Crystal & Space group & System & experimental value & Method & Remark & Calculated bandgap [eV] \\
\hline
rhombohedral Ti-V-Mo compound Ti₂VMo₂ & No. 166 & (0001) slab, 18.0 Å slab & - & HSEsol & - & 0.00 \\
monoclinic vanadium molybdenum carbide V₂Mo₂C₃ & No. 12 & (001) slab, 15.2 Å slab & - & mBEEF & - & 0.00 \\
monoclinic InHBr & No. 12 & (001) slab, 13.4 Å slab & - & r2SCAN & - & 2.89 \\
monoclinic indium manganese iodide InMnI₃ & No. 12 & (110) slab, 8.5 Å slab & - & HSE12 & not the ground state & 3.23 \\
monoclinic K₂MgGeS₄ & No. 5 & - & - & HISS+SOC & - & 4.71 \\
Rb2LiCrBr6 & P-3m1 & - & - & PBEsol+SOC & - & 1.46 \\
tetragonal zircon BiVO₄ & - & - & - & LDA & - & 2.59 \\
ScNbCo2Sb2 & Pmn21 & (010) surface, 8.4 Å film & - & r²SCAN+rVV10 & - & 0.18 \\
Sc-Pt-Pd-Ga compound Sc₂PtPdGa₄ & - & (010) surface slab, approximately 8 Å thick, indexed in the ordered unit cell, with Al on the outermost Ga sites & - & HSE06 & - & 0.00 \\
tetragonal CdGeN₂ & No. 122 & (110) slab, 5.2 Å slab & - & r²SCAN+D3(BJ) & - & 1.34 \\
Au3Ag2Zn2 & C2/m & - & - & HISS & - & 0.00 \\
rhombohedral Cu-Al compound Cu₇Al & No. 166 & - & - & r2SCAN & - & 0.00 \\
hexagonal Mg-In compound MgIn₂ & No. 189 & (101̄0) slab, 4.8 Å slab & - & LDA & - & 0.00 \\
cubic barium radium fluoride BaRa₃F₈ & No. 221 & - & - & PBEsol & - & 6.11 \\
orthorhombic cesium rubidium palladium selenide CsRbPdSe₂ & No. 44 & - & - & HSE06 & - & 1.82 \\
Ti2NbPt3 & Imma & (001) surface, 5.9 Å film & - & r2SCAN & - & 0.00 \\
orthorhombic titanium vanadium silicide Ti₂VSi₆ & No. 21 & (001) slab, 6.5 Å slab & - & HSE06 & - & 0.00 \\
tetragonal Ti-Ru-Ni-Al compound Ti₂RuNi₂Al₅ & No. 123 & (101) slab, 5.7 Å slab & - & HSE06 & - & 0.00 \\
lanthanum iridium germanide LaIrGe₂ & - & (001) surface slab, t ≈ 9 Å, outermost Ir atoms replaced with Pt & - & HSE06 & - & 0.00 \\
tetragonal V-Ni-Zn compound VNi₂Zn₃ & No. 123 & - & - & PBEsol & - & 0.00 \\
tetragonal yttrium scandium sulfide Y₄ScS₄ & No. 87 & (101) slab, 9.1 Å slab & - & vdW-DF-cx & - & 0.00 \\
tetragonal Ru-Rh-Co compound RuRh₂Co & No. 123 & - & - & PBEsol+SOC & - & 0.00 \\
tetragonal Fe-Pt-Ni compound Fe₄Pt₄Ni & No. 139 & (100) slab, 4.0 Å slab & - & HISS & - & 0.00 \\
tetragonal MgHg₄Se₄Te & No. 119 & - & - & HSE06 & - & 0.23 \\
NaC & Immm & - & - & HSE12 & - & 5.20 \\
tetragonal Ti-Ga-Al compound TiGaAl & No. 141 & (001) slab, 18.0 Å slab & - & LDA & - & 0.00 \\
Ta-Co-Ni compound TaCo₂Ni & - & (100) surface slab, t ≈ 9 Å, outermost Co atoms replaced with Ir & - & HSE06 & - & 0.00 \\
rhombohedral Rh₄BiP₃S₄ & No. 146 & - & - & HSE06 & - & 1.68 \\
tetragonal Ta-Ni compound Ta₃Ni₂ & No. 139 & (110) slab, 6.7 Å slab & - & r²SCAN+rVV10 & - & 0.00 \\
rhombohedral zirconium indium nitride Zr₂InN & No. 166 & (112̄0) slab, 9.8 Å slab & - & HSE06 & - & 0.00 \\
Ni3Al & Pmmn & (100) surface, 4.0 Å film & bulk Ni3Al (phase not stated): band gap 0 eV (metallic, no gap) & r²SCAN+rVV10 & - & 0.00 \\
NdTeCl & - & (001) film, about 8 Å thick & - & MS0 & - & 0.79 \\